Calculated properties

With DD-r2SCAN, we obtain for Pb on Ga's site in β-Ga2O3 (C2/m) (on the Ga site with 6 O neighbours at a mean 2.00 Å, net spin 1 μB at charge 0 and 0 μB at charge -1) (remark: one charge is never the lowest (negative U); the host also self-traps holes; such values missed their lab check) a spectral width of the emission at T = 0 K (h⁺ capture, initial q = -1) of 0.54 eV.

Calculations on the point defect Hf(La) in A-La2O3 (overall spin moment 1 μB when the defect charge is 0, 0 μB when it is -1, metastable arrangement when it is 0) with hybrid DFT (HSE06) (remark: one charge is never the lowest (negative U); such values missed their lab check) yield a lattice relaxation energy in charge state 0, starting from the relaxed structure of charge state -1 of 0.84 eV, a dimensionless Huang–Rhys coupling constant S for the defect relaxing in charge state 0 from its charge -1 geometry of 26, an effective phonon frequency ħΩ for charge state 0 in the 0/-1 configuration coordinate diagram of 25 meV, a lattice relaxation energy in charge state -1, starting from the relaxed structure of charge state 0 of 0.67 eV, a dimensionless Huang–Rhys coupling constant S for the defect relaxing in charge state -1 from its charge 0 geometry of 20 and an effective phonon frequency ħΩ for charge state -1 in the 0/-1 configuration coordinate diagram of 24 meV.

With r2SCAN on HSE06 geometries, we obtain for a nearest-neighbor N(O)–Ga(Hf) pair in ordered Hf0.5Zr0.5O2 (Pc) (polar orthorhombic phase, Hf and Zr in alternate (001) planes, charge +1, spin 1/2, on the O site with 2 Hf and 1 Zr at a mean 2.11 Å, about C1 symmetry, nucleus: O with 2 Zr at 1.97 to 2.04 Å, 2.79 Å from the atom with the most spin) a CQ(¹⁷O) of -1.13 MHz and a net unpaired spin inside the atomic Voronoi polyhedron of 0.020 electrons.

With r2SCAN+rVV10, we obtain for a Ti atom (in Cl3Ti; bonded to 3 Cl, and to 4 W of the surface) of the adsorbed product of the step TiCl4 → TiCl3* + Cl* on pristine W(110) (θ = 0.88 nm⁻²) (remark: the product may have lower forms) a smallest bond length d(Ti–Cl) of 2.22 angstrom, a longest Ti-Cl bond distance of 2.34 angstrom, a distance from Ti to the nearest surface W atom of 2.64 angstrom, a longest Ti–W bond length to the surface of 3.27 angstrom and a perpendicular height above the outermost heavy atom of the adsorbate-free substrate of 2.3 angstrom.

With PBEsol at r2SCAN's lattice, we obtain for F on O's site next to Ti on Hf's site in HfSiO4 (I41/amd) (charge 0, Cs symmetry, local vibrational mode: the only one, mainly a stretch of Si-F, in a phonon gap) (remark: its lab check passed, but had no case like this) a harm. freq. of 740 cm-1.

Calculations on gaseous HfCl4(PH3) (name: tetrachloro(phosphine)hafnium) with binary-encounter-Bethe (BEB) theory on G0W0 levels//ωB97X-D3(BJ) (remark: not checked against measurements) yield an electron-impact ionisation rate coefficient for Maxwellian electrons at kT = 2 eV of 4.3e-16 m³/s, an electron-impact ionisation rate coefficient for Maxwellian electrons at kT = 3 eV of 4.2e-15 m³/s, an electron-impact ionisation rate coefficient for Maxwellian electrons at kT = 5 eV of 3.1e-14 m³/s and an electron-impact ionisation rate coefficient for Maxwellian electrons at kT = 10 eV of 1.6e-13 m³/s.

Calculations on near-interface In_Hf in an a-HfO2/a-In3GaZn2O8 stack (at a depth of 1.2 Å in amorphous HfO2 from interface 2, 6-fold coordinated by O) with TASK (remark: one site in one model; a metastable level in HSE06; the same calculation in HSE06 missed its lab check) yield a (0/-1) charge transition level above the a-In3GaZn2O8 VBM of 0.09 eV.

With r2SCAN with a full core hole, we obtain for an O atom (of a hydroxyl; neighbours Zn at 2.09 Å (which has 4 O), In at 2.16 Å (6 O), In at 2.32 Å (5 O); H at 0.995 Å; 1.0 Å from the defect) at interstitial H (charge +1; as a hydroxyl; nearest metals Zn at 2.5 Å, Zn at 2.5 Å, In at 2.7 Å, In at 2.7 Å and In at 2.7 Å) in amorphous mixed oxide of indium, gallium and zinc in the atomic proportions 1:1:2 (smeared by 1 eV, energy axis anchored to the peak position measured for ZnO) (remark: not checked against measurements; a learned potential made the glass; includes a lasting rearrangement of the glass) a maximum cross section σ_max of the sole O K-edge absorption peak of 1.42 Mb.

Calculations on the reactant complex of the gas-phase abstraction Ni(tmeda)Cl2 + NH2 → Ni(CH3N(CH3)CH2CHN(CH3)CH3)Cl2 + NH3 (doublet; tmeda: tetramethylethylenediamine) with ωB97M-V//ωB97X-D3(BJ) (remark: not checked against measurements; spin-contaminated) yield an enthalpy at 298 K with respect to the infinitely separated reactants of -41.8 kJ mol⁻¹.

With rev-vdW-DF2, we obtain for the band of the antisymmetric C-H stretch of CH3 bonded to Hf (2 modes per cell) at the reacting site after the step O-H* + Hf(MeCp)2Me(OMe) → O-Hf(MeCp)Me(OMe)* + MeCpH on hydroxylated α-cristobalite SiO2(101) (single silanols, 4.9 OH/nm²) (1.6 nm² surface cell) (remark: not checked against measurements; the product may have lower forms) an IIR per cell (E ⊥ surface) of 5.1 km/mol.

With ωB97M-V/SMD//B3LYP-D4, we obtain for Ti–N bond cleavage in TiF3-NHTi(OH)3 (a cluster model of an oxidized titanium nitride surface) by HF in aqueous solution (3 extra explicit H2O, [etchant] = 1 M, incoming ligand coordinates to the metal first) (remark: this method missed its lab check; the change with temperature is unreliable; the metal has fewer neighbors than in many solids, so may react far more easily than its film; the metal may hold too few waters; ωB97M-V's barriers on metals are below measured ones; forms with a further bridge, which can be much lower, were left out) an effective activation Gibbs energy at 80 °C (maximum rise above the lowest preceding minimum, reactants included) of 34.2 kJ mol⁻¹ and a log10(k_Eyring/s⁻¹) per bond at 80 °C with 1 mol/L etchant of 7.8.

Calculations on a Ga atom (bonded to 4 O; 3.16 Å from the defect) at an O vacancy (charge 0; the missing O was bonded to 3 Ga; nearest metals Ga at 1.5 Å, Ga at 1.5 Å, Ga at 2.0 Å, Ga at 3.2 Å and Zn at 3.3 Å) in amorphous Ga-Zn mixed oxide with a molar Ga-to-Zn ratio of 5:1 with HSE06 on r2SCAN geometries (remark: such values missed their lab check; a learned potential made the glass) yield a NQCC C_Q for Ga-71 of 17.1 MHz.

With one-shot HSE06 on r2SCAN+rVV10 orbitals and geometries, we obtain for a free-standing (112) slab of tetragonal (P42/nmc) HfO2 with 8 cation layers ((a, b, c) = (3.6, 3.6, 5.2) Å for indexing, 2:1 F-for-O exchange on both faces, 2 O replaced per face per 36 Å² cell) (remark: not checked against measurements; the bare film is only metastable; it may have no barrier to the lower form; only metastable) a reaction energy relative to the bare film per O replaced by 2 F, consuming HF and releasing H2O (negative if favorable) of -2.701 eV and a Δ(E_vac − E_VBM) relative to the bare film (bulk VBM, mean of the two faces) of 3.29 eV.

With HSE06-D3(BJ) on r2SCAN+rVV10 geometries, we obtain for the HfSSe-on-HfS2 bilayer, AbC AbC stacked, with the HfSSe layer ordered S-Hf-Se upward (anion positions in capital letters, lowest plane first, strained to remove the lattice mismatch) (remark: not checked against measurements) a ΔV (top vacuum − bottom vacuum) of -27.7 mV.

Calculations on a cluster of 3 manganese atoms on the ruthenium (0001) surface with a quarter monolayer of oxygen ordered (2×2) in hcp hollow sites (most stable flat-lying geometry) with r2SCAN+rVV10 (remark: the slab's magnetism may be an artefact) yield a shortest Mn-Mn distance in the cluster of 2.63 angstrom, a min. distance to a surface oxygen atom of 1.95 angstrom, an overall charge state of the cluster from Bader charge analysis of 1.92 e, a sum of the Hirshfeld spin moments of the cluster atoms of 4.0 μ_B and a metal–support adhesion energy of the whole cluster, with the free cluster held in its adsorbed shape (positive if bound) of 8.47 eV.

With r2SCAN+rVV10, we obtain for a top In atom (originally bonded to 3 O and 3 F) carrying 1 PEt3 on fluorinated bixbyite In2O3(111), with 3.4 F per nm² (1.78 nm² cell) (remark: a state may be metastable) an atoms-in-molecules (AIM) Bader charge of In of 1.81 e, a Q_Bader(ligands, total) of 0.39 e, a distance the In atom is displaced outwards of 0.29 angstrom, a shortest In–surface bond length of 2.14 angstrom and a CN of In to the surface (remaining bonds, excluding ligands) of 6.

Calculations on an ordered monolayer of the alcohol C10H5F17O (R-OH → RO* + H*, R = 1H,1H,2H,2H-perfluorodecyl, H* on a surface anion) on bare α-Al2O3(1-102) with rev-vdW-DF2 (remark: this kind of calculation missed its lab check) yield a packing density with the lowest energy per molecule among 2.05, 2.74 and 3.08 of 2.05 molecules/nm².

With transition-state theory with Eckart tunneling on PW6B95-D3(BJ)//ωB97X-D3(BJ), we obtain for the gas-phase protolysis IrCl3 + HN(CH3)2 → Ir(N(CH3)2)Cl2 + HCl (remark: the same calculation in ωB97M-V missed its lab check on rates; needs a change of spin, so may be far slower; overstated, as the saddle lies below the reactants; the pair may be trapped as a complex; strong spin-orbit coupling is left out) a log₁₀ k∞ at 100 °C (triplet PES, k∞ in cm³ molec⁻¹ s⁻¹) of -12.1, a log₁₀ k∞ at 200 °C (triplet PES, k∞ in cm³ molec⁻¹ s⁻¹) of -12.6, a log₁₀ k∞ at 300 °C (triplet PES, k∞ in cm³ molec⁻¹ s⁻¹) of -12.8 and a log₁₀ k∞ at 400 °C (triplet PES, k∞ in cm³ molec⁻¹ s⁻¹) of -13.0.

Calculations on the second transition state in the aqueous cleavage of the Si-O bond of Si(CH3)2(OH)-OH (a cluster model of a low-k organosilicate) by OH⁻ (3 further explicit waters, etchant at 1 mol/L, associative path; at this point: Si-O breaks) with ωB97M-V/SMD//B3LYP-D4 yield a Wiberg index of the scissile Si–O bond to the leaving group of 0.22, an IAO net charge q(Si) of the central atom of 1.69 e and a q_IAO(leaving O) of -0.89 e.

Calculations on Ga diffusion along the Σ5 (210)[001] symmetric tilt grain boundary in fcc Cu with RPBE (remark: the same calculation in r2SCAN missed its lab check; may depend on the cell's width) yield a change in diffusion activation energy from bulk to boundary (direction of lowest activation energy) of -0.94 eV and a ΔQ + E_seg for the direction of lowest activation energy, with ΔQ = Qgb − Q_bulk of -1.11 eV.

Calculations on the point defect Cd(C) in cubic C (Fd-3m) (charge 0, spin 1, about C3v symmetry, nucleus: C with 3 C at 1.49 Å and 1 Cd at 1.89 Å, 3.15 Å from the atom with the most spin) with PBEsol on HSE06 geometries yield an isotropic ¹³C hyperfine coupling constant of -1.00 MHz, a dipolar ¹³C hyperfine coupling constant T (A∥ = a_iso + 2T) of 1.90 MHz and a net unpaired spin inside the atomic Voronoi polyhedron of 0.046 electrons.

Calculations on cleavage along a (111) plane doped with Cd at Rh sites in cubic Rh (Fm-3m) (Γ_Cd = 4.0 nm⁻² (1 per 4 primitive 2D cells), cell charge q = 0, cleavage between atomic planes spaced by 2.19 Å, pre-cleavage state with Cd in the host) with DFT (r2SCAN) (remark: r2SCAN probably overstates the clean faces' magnetism) yield a net Bader charge of cadmium of 0.51 e, a shortest Cd-Rh interatomic distance of 2.687 angstrom and an expansion perpendicular to the sheet of 0.12 angstrom.

Calculations on a PKA on the Al sublattice of cubic AlAs (F-43m) (PKA coordinated by 4 As, 144-atom supercell, 0 K, recoil direction [-1 0.15 0.55], 46° from the direction to a bonded neighbor, impact parameter 1.1 Å with the As atom 4.6 Å ahead, single trajectory, PKA energy 29.7 eV) with RPBE on r2SCAN geometries (remark: not checked against measurements) yield a stored energy E_stored of the displacement damage after structural relaxation of 10.40 eV.

Calculations on a Zn atom (neighbours O at 1.87, 1.88 and 1.99 Å; nearest metal Zn at 2.84 Å; 2.83 Å from the defect) at an O vacancy (charge +2; the missing O was bonded to 2 Ga and 1 Zn; nearest metals Zn at 2.8 Å, Ga at 2.9 Å, Ga at 3.0 Å, Zn at 3.0 Å and Ga at 3.3 Å) in amorphous Ga-Zn mixed oxide with a molar Ga-to-Zn ratio of 1:2 with HSE06 ΔSCF on r2SCAN geometries (remark: not checked against measurements; a learned potential made the glass; includes a lasting rearrangement of the glass; without the cell's charged background, about 0.2 eV higher per unit of positive charge) yield a XPS chemical shift ΔEb of the Zn 2p level relative to its mean in the defect-free film of 0.76 eV.

With HSE06 on r2SCAN geometries, we obtain for an O atom (bonded to 1 In and 2 Ga; 3.39 Å from the defect) (the lower in coupling of 2 such) at interstitial H (charge -1; as a hydroxyl; nearest metals Ga at 2.6 Å, Ga at 2.6 Å, Ga at 2.7 Å, Ga at 2.8 Å and Ga at 3.0 Å) in amorphous In-Ga mixed oxide with a molar In-to-Ga ratio of 1:5 (remark: such values missed their lab check; a learned potential made the glass; metals trap two of the electrons, and in HSE06 such forms are almost never as stable as charge +1; includes a lasting rearrangement of the glass) a C_Q (e²qQ/h) of ¹⁷O of 4.40 MHz.

Calculations on an O atom (bonded to 1 In and 3 Zn; 2.99 Å from the defect) at interstitial H (charge +1; as a hydroxyl; nearest metals Zn at 2.3 Å, Zn at 2.3 Å, Zn at 2.6 Å, Zn at 2.6 Å and Zn at 2.7 Å) in amorphous In-Zn mixed oxide with a molar In-to-Zn ratio of 1:5 with LAK on r2SCAN geometries (remark: such values missed their lab check; a learned potential made the glass) yield a C_Q (e²qQ/h) of ¹⁷O of -1.48 MHz.

With DFT (r2SCAN), we obtain for He trapped at a vacancy of Si in VSi2 (P6222) (He next to 7 Si and 5 V) a He vibrational energy ħω (lowest of three modes, frozen host lattice) of 49 meV, a second-lowest of the three local vibrational mode energies of He (host atoms fixed) of 53 meV and a highest vibrational mode energy ħω of He (host atoms fixed) of 65 meV.

Calculations on a nearest-neighbor H(i)–Li(Al) pair in AlN (charge 0, spin 1/2, about Cs symmetry, nucleus: Al with 4 N at 1.88 to 1.90 Å, 4.63 Å from the atom with the most spin, mean of 2 alike) with r2SCAN on HSE06 geometries yield a ²⁷Al quadrupolar coupling constant of -1.99 MHz and a net unpaired spin inside the atomic Voronoi polyhedron of 0.004 electrons.

With HISS, we obtain for a gallium dangling bond back-bonded to three nitrogen atoms near the interface of SiO2 with the (1-100) surface of GaN (0.7 Å into the GaN from interface 2, total charge +1, reaction: Ga-H + H on an anion → bare Ga + H2) (remark: one path at one site in one model; not checked against measurements) an energy of the transition state measured from the separated neutral dangling bond, H2 gas molecule and hole at the top of the GaN valence band of -3.00 eV and an EFS relative to isolated DB⁰ + H2(g) + h⁺ at the GaN VBM of -3.35 eV.

With ωB97X-D3(BJ), we obtain for the transition state of the gas-phase ligand exchange Pt(acac)2 + BCl3 → Pt(acac)Cl + BCl2OC(CH3)(CHC(CH3)(O)) (singlet path, step 2 of 2; acac: acetylacetonate) a Pt-O bond length (bond that breaks during the reaction) of 2.03 angstrom, a Pt-O Mayer bond order (bond broken by the reaction) of 0.45, a B-Cl bond length (bond that breaks during the reaction) of 2.84 angstrom, a B-Cl Mayer bond order (bond broken by the reaction) of 0.19, a Pt–Cl separation for the bond created by the reaction of 2.29 angstrom and a Mayer bond index of the Pt-Cl bond that the reaction creates of 0.75.

With DFT (r2SCAN), we obtain for vacancy-assisted Co migration in orthorhombic TiSi2 (Cmcm) (Ti-site substitution plus Ti vacancy, a < c < b cell convention) a Bader charge of Co in the lowest-energy configuration of -2.08 e, a Co magnetic moment in the lowest-energy configuration of 0 μ_B, a defect-induced volume change upon relaxation, lowest-energy state of 3.7 Å³ and a shortest Co-Si distance in the lowest-energy state of 2.11 angstrom.

Calculations on an ordered monolayer of the phosphonic acid C11H26NO3P (R-PO(OH)2 → RPO3H* + ½ H2, R = 11-aminoundecyl) on pristine Au(111) (1-molecule cell, 4.58 molecules/nm²) with optB88-vdW on rev-vdW-DF2 geometries (remark: not checked against measurements; without the herringbone reconstruction) yield a grafting energy per molecule from the vapour onto the ungrafted surface (favourable when negative) of -1.92 eV.